{"formula": "La₂RhI₂", "sg": "R-3m, no. 166", "xc": "PBE", "formation energy [eV/atom]": -1.2}
{"formula": "titanite-type CaAlTaO₅", "xc": "r²SCANh", "formation energy [eV/atom]": -3.3}
{"formula": "Ti₃TaRe₂Pd₂", "sg": "P4/nmm, no. 129", "xc": "PBE", "formation energy [eV/atom]": -0.5}
{"formula": "ScCrC₂", "sg": "Pmmn, no. 59", "xc": "r2SCAN", "formation energy [eV/atom]": -0.4}
{"formula": "LaPtCuGe₂", "sg": "P4/nmm, no. 129", "xc": "PBE", "formation energy [eV/atom]": -0.8}
{"formula": "VTc2Rh", "sg": "Cmcm", "xc": "r2SCAN", "formation energy [eV/atom]": -0.2}
{"formula": "TlScP₂S₇", "sg": "C2, no. 5", "xc": "r²SCAN+rVV10", "formation energy [eV/atom]": -0.8}
{"formula": "YScCo2Ge4", "sg": "P21/m", "xc": "r2SCAN", "formation energy [eV/atom]": -0.5}
{"formula": "Ta₆Os₃Cu", "sg": "P4/mmm, no. 123", "xc": "PBE", "formation energy [eV/atom]": -0.2}
{"formula": "POCl₃", "sg": "P2₁/c, no. 14", "xc": "r²SCAN+D4", "formation energy [eV/atom]": -1.3, "experimental value": "POCl3 (phase not stated): formation enthalpy -628.9 kJ/mol (298 K)"}
{"formula": "LuAgOSe", "sg": "P4/nmm, no. 129", "xc": "r²SCAN+rVV10", "formation energy [eV/atom]": -2.1}
{"formula": "Ca₃Zn₅Ge", "sg": "Ima2, no. 46", "xc": "PBEsol", "formation energy [eV/atom]": -0.4}